[PET-OMat-S (machine-learned potential)] tetragonal InTlMg₂H₆ (P4/mmm, no. 123), under biaxial strain of +1.2% in the (100) plane: E(ε) − E(0) = 0.847 meV/atom, average in-plane stress (tensile positive) = 0.819 GPa